formula & symmetry & case & functional & remark & result \\
\hline
ScAl7N8 & Cm & Ce on Al's site, an ordered alloy, on the 2a site with 4 N neighbours at a mean 1.91 Å & r²SCAN & this charge state isn't settled & nearest-neighbour distance d$_{NN}$ of Ce (neighbour: N), charge +2 2.13 Å; distance of the Ce atom from the lattice site, charge +2 0.17 Å \\
monoclinic Al$_7$BN$_8$ & Cm & Ce-on-Al substitution (Ce$_\text{Al}$), ordered alloy, Wyckoff position 4b, coordinated by 4 N at an average distance of 1.90 Å & r²SCAN & - & nearest-neighbour distance d$_{NN}$ of Ce (neighbour: N), charge -1 2.23 Å; distance of the Ce atom from the lattice site, charge -1 0.25 Å; nearest-neighbour distance d$_{NN}$ of Ce (neighbour: N), charge -2 2.26 Å; distance of the Ce atom from the lattice site, charge -2 0.23 Å \\